Calculated properties

Co5Cu (space group P2/m), -3% isotropic strain within the (010) plane by DFT (PBEsol) -> atomic volume 10 Å³ per atom
In2Al4P5Sb (space group P3m1), +1.5% isotropic strain within the (10-10) plane by N12-SX -> computed minimum direct energy gap 1.228 eV